Computed values

rev-vdW-DF2 gives Ti(CH3)2/TiN(100) with mixed N/Ti termination a shortest Ti-N distance (adsorbate Ti, surface N) of 1.88 angstrom, a shortest bond between an Ti atom of the adsorbate and an Ti atom of the surface of 2.89 angstrom, a shortest C-Ti distance (adsorbate C, surface Ti) of 2.42 angstrom, a Ti–C bond distance in the adsorbate of 2.10 angstrom and a longest carbon-hydrogen bond length in the adsorbate of 1.13 angstrom.